Computed values

At the DFT (r2SCAN) level, monoclinic Ba₈IrPt₂ (#12) shows a bulk modulus of 17 GPa.
According to DFT (r2SCAN), hexagonal LaRhPb (#189) has an electrons per atom (filled shells, La 5d) of 2.1, a band centre from the Fermi level (filled shells, La 5d) of -2.11 eV, an electrons per atom (filled shells, La 4f) of 0.2, a band centre from the Fermi level (filled shells, La 4f) of -1.45 eV, an electrons per atom (filled shells, Rh 4d) of 8.4 and a band centre from the Fermi level (filled shells, Rh 4d) of -2.03 eV.